Calculated properties

LuNb2Al4 (space group I4/mmm) (+3% biaxial strain in the (001) plane) was studied in r2SCAN meta-GGA, where its N(E) within ~0.2 eV of EF equals 0.509 states/eV per atom, its strain energy equals 25.19 meV per atom and its average in-plane stress (tensile positive) equals 6.745 GPa. Within mBEEF, Hf₃RuRh₂ (space group No. 123) (at 8 gigapascals) is found to have a N(E) within ~0.2 eV of EF of 0.690 states/eV per atom. ScPt6Ag (space group P4/mmm) (+1.6% biaxial strain in the (001) plane, other dimensions held) was studied in r2SCAN+SOC, where its N(E) within ~0.2 eV of EF equals 0.971 states/eV per atom, its strain energy equals 11.28 meV per atom and its average in-plane stress (tensile positive) equals 6.867 GPa. FeCo₃Si₂ (space group No. 12) (at 7.5 gigapascals) was studied in HSE06 hybrid DFT (remark: doubtful), where its N(E) within ~0.2 eV of EF equals 0.093 states/eV per atom, its DOS spin polarization near EF equals 100 % and its maximum local spin moment equals 3.307 μB. Sc₃CuO (space group No. 63) was studied in WC, where its N(E) within ~0.2 eV of EF equals 0.873 states/eV per atom. V₄Fe₅Ge (space group No. 123) was studied in r2SCAN meta-GGA (remark: doubtful), where its N(E) within ~0.2 eV of EF equals 0.844 states/eV per atom, its DOS spin polarization near EF equals -2.42 % and its maximum local spin moment equals 2.445 μB. ZrCdAl₂ (space group No. 123) (cell parameters taken from ZrGaAl₂) was studied in HSEsol+SOC, where its N(E) within ~0.2 eV of EF equals 0.204 states/eV per atom, its Fermi-surface average of vF equals 9.737 10⁵ m/s, its shear modulus (VRH average) equals 94.53 GPa, its VRH Young's modulus equals 234.2 GPa, its C11 equals 270.3 GPa and its C12 equals 118.6 GPa. Within r2SCAN+D3(BJ), 1T'-TaTe2 (space group C2/m) (at 1.5 GPa) is found to have a N(E) within ~0.2 eV of EF of 0.348 states/eV per atom. Within GGA-PBEsol, MoCu (space group No. 51) (cell parameters taken from MoIr) is found to have a N(E) within ~0.2 eV of EF of 0.767 states/eV per atom and a Fermi-surface average of vF of 3.783 10⁵ m/s. RuCu₂Al₃ (space group No. 164) was studied in r2SCAN meta-GGA, where its N(E) within ~0.2 eV of EF equals 0.291 states/eV per atom, its shear modulus (VRH average) equals 73.03 GPa, its VRH Young's modulus equals 190.5 GPa, its C11 equals 301.9 GPa, its C12 equals 109.8 GPa and its C13 equals 82.15 GPa. Within LDA (VWN)+SOC, ZrMo3 (space group Fm-3m) (on the lattice of TiMo3) is found to have a N(E) within ~0.2 eV of EF of 0.735 states/eV per atom and a Fermi-surface average of vF of 6.572 10⁵ m/s. Within AM05, Cs₂RhI₅ (space group No. 123) (remark: doubtful) is found to have a N(E) within ~0.2 eV of EF of 1.329 states/eV per atom. MgPtNiIn (space group F-43m) (+2% uniaxial strain along [111]) was studied in vdW-DF3-opt2, where its N(E) within ~0.2 eV of EF equals 0.511 states/eV per atom, its Fermi-surface average of vF equals 6.730 10⁵ m/s, its strain energy equals 3.018 meV per atom and its longitudinal stress in uniaxial tension (+) or compression (−) equals 3.127 GPa. Y₂Ni₃SnGe₄ (space group No. 115) (cell parameters taken from Y₂Ni₃AlGe₄) was studied in BEEF-vdW, where its N(E) within ~0.2 eV of EF equals 0.322 states/eV per atom. Ti₂Pd₃NiGe₃ (space group No. 38) (+3% (001) biaxial strain) was studied in GGA-PBEsol, where its N(E) within ~0.2 eV of EF equals 0.992 states/eV per atom, its strain energy equals 17.82 meV per atom and its average in-plane stress (tensile positive) equals 6.330 GPa. BaAuGa₂ (space group No. 63) was studied in r2SCAN meta-GGA, where its N(E) within ~0.2 eV of EF equals 0.388 states/eV per atom, its shear modulus (VRH average) equals 21.59 GPa, its VRH Young's modulus equals 56.97 GPa, its VRH Poisson's ratio equals 0.319, its polycrystalline P-wave velocity equals 3.202 km s⁻¹ and its vt (polycrystal) equals 1.650 km s⁻¹. β-MoGe₂ (-2.4% (100) biaxial strain) was studied in WC, where its N(E) within ~0.2 eV of EF equals 0.216 states/eV per atom, its Fermi-surface average of vF equals 3.973 10⁵ m/s, its strain energy equals 20.81 meV per atom and its average in-plane stress (tensile positive) equals -9.855 GPa. Within PBEsol+D3, HgSnBi₂ (space group No. 225) (cell parameters taken from CdSnBi₂) is found to have a N(E) within ~0.2 eV of EF of 0.662 states/eV per atom and a Fermi-surface average of vF of 8.152 10⁵ m/s. Within optB88-vdW, ZrTi₂S (space group No. 63) is found to have a N(E) within ~0.2 eV of EF of 0.717 states/eV per atom. Within GGA-PBEsol, Ni₂MnGa (space group No. 139) (at 15 gigapascals) (remark: doubtful: the average over energy may be far from the value at the Fermi level itself, and can even change the other way) is found to have a N(E) within ~0.2 eV of EF of 0.494 states/eV per atom and a DOS spin polarization near EF of -5.86 %. Within r2SCAN+D3(BJ), AgAuS2 (space group C2/m) (+0.75% biaxial strain in the (010) plane) is found to have a N(E) within ~0.2 eV of EF of 0.089 states/eV per atom, a strain energy of 0.431 meV per atom and an average in-plane stress (tensile positive) of 0.530 GPa. Within GGA-PBEsol, Co₃Pt₂Ni₃ (space group No. 166) is found to have a N(E) within ~0.2 eV of EF of 1.517 states/eV per atom, a DOS spin polarization near EF of -72.52 % and a maximum local spin moment of 1.929 μB. PdAuP₂ (space group No. 164) (at 2 gigapascals) was studied in r2SCAN meta-GGA, where its N(E) within ~0.2 eV of EF equals 0.426 states/eV per atom, its Fermi-surface average of vF equals 6.361 10⁵ m/s, its C11 equals 168.1 GPa, its C12 equals 132.5 GPa, its C13 equals 107.5 GPa and its C33 equals 259.0 GPa. Fe₆IrSi (space group No. 166) was studied in HSE06 hybrid DFT, where its N(E) within ~0.2 eV of EF equals 0.214 states/eV per atom, its DOS spin polarization near EF equals 8.52 % and its maximum local spin moment equals 3.365 μB. MnFeCo₃Ni₃ (space group No. 38) was studied in r2SCAN meta-GGA, where its N(E) within ~0.2 eV of EF equals 0.672 states/eV per atom, its DOS spin polarization near EF equals -58.88 % and its maximum local spin moment equals 3.377 μB. Within vdW-DF-cx, Sn₃S₂Te₄ (space group No. 156) is found to have a N(E) within ~0.2 eV of EF of 0.310 states/eV per atom. Ca₂Al₃Ga₅ (space group No. 38) (+3% (010) biaxial strain) was studied in DFT-LDA, where its N(E) within ~0.2 eV of EF equals 0.241 states/eV per atom. Within HSE06 hybrid DFT, Ta₃HgN (space group No. 63) (cell parameters taken from Ta₃ZnN) is found to have a N(E) within ~0.2 eV of EF of 0.330 states/eV per atom. NbNi₇ (space group No. 187) was studied in PBEsol+SOC, where its N(E) within ~0.2 eV of EF equals 1.362 states/eV per atom. Within DFT-LDA, Ru₄NiAl₅ (space group No. 12) is found to have a N(E) within ~0.2 eV of EF of 0.521 states/eV per atom. LaCoZn (space group No. 189) (cell parameters taken from LaIrZn) was studied in HLE17, where its N(E) within ~0.2 eV of EF equals 0.794 states/eV per atom. Within vdW-DF-cx, MgHg₂SSe₂ (space group No. 156) (cell parameters taken from MgCd₂SSe₂) is found to have a N(E) within ~0.2 eV of EF of 0.336 states/eV per atom.